First-principles data

Formula & Symmetry & Method & Remark & Result \\
\hline
SnHfSiGeO7 & P1 & r²SCAN+rVV10 & doubtful: it includes the strain energy of another functional's geometry & formation energy -2.6 eV/atom \\
RbMgN3O6 & R3, #146 & DFT-r2SCAN & - & theoretical energy band gap 3.1 eV \\
Ti2WAl9 & Fmmm, #69 & rev-vdW-DF2 & doubtful: it includes the strain energy of another functional's geometry & formation energy -0.3 eV/atom \\
V3GeS8 & Immm, #71 & DFT-r2SCAN & - & D(E) averaged from about 0.4 eV below to about 0.4 eV above EF 0.396 states/eV per atom; spin polarization near the Fermi level 73.86 %; highest zone-center phonon frequency of the computed cell 409.1 cm-1; maximum spin magnetic moment on a single atom 1.448 μ_B \\
LaInOSe2 & P4/nmm, #129 & DFT-r2SCAN & without LO-TO splitting & highest optical phonon frequency at Γ 460 cm-1 \\
V3In & Pm-3n, #223 & MACE-MPA-0 (machine-learned potential) & doubtful: the cell is unstable against strain in DFT & K0 150 GPa \\
ordered Ga0.75Al0.25Sb & Amm2, #38 & DFT (LDA) & without LO-TO splitting & highest optical phonon frequency at Γ 329 cm-1 \\
CuPdP & F-43m, #216 & DFT-PBEsol & - & V/N 14 Å³ per atom \\